Computed values

## single Cl2 molecule on a free-standing h-BN monolayer with a pore formed by removing one six-membered ring and passivating each of the 6 edge atoms with one H
HSE06-D3(BJ) on r²SCAN+rVV10 geometries results
remark: r2SCAN+rVV10 missed its lab check on the few such cases measured; bonds of the sheet break open; the molecule pulls one of the sheet's atoms from its place; HCl comes free of the sheet; one such state, which may not be the lowest
energy relative to the free gas (dissociated): -2.54 eV